YAlN2 in R-3m
functional: WC
harmonic mean of the directional hole effective masses: 0.455 m_0